DFT results

HLE17 predicts that SrHfNb2O8 [C2/m] has an electron band mass of 1.16 m_e.
PBEsol gives filled beta-cristobalite-type CsTaN$_{2}$ [Fd$\bar{3}$m] an electron band mass of 0.37 m_e.
PBEsol gives Ba$_{2}$CaPb$_{3}$S$_{6}$ [C2/m] an electron band mass of 0.28 m_e.
r²SCAN gives ZnSnS$_{3}$ [R$\bar{3}$] an electron band mass of 0.19 m_e.
r2SCAN+D3(BJ)-ATM gives Sr$_{3}$LaY$_{3}$O$_{9}$ [R3] an electron band mass of 0.45 m_e.
r²SCAN gives Ge$_{2}$SnN$_{4}$ [R3m] an electron band mass of 0.16 m_e.
PBEsol predicts that Cs$_{2}$Pb$_{2}$BrCl$_{5}$ [Cm] has an electron band mass of 0.72 m_e.
LDA gives CaC$_{4}$Se$_{4}$ [I4$_{1}$/amd] (remark: doubtful) an electron band mass of 0.63 m_e.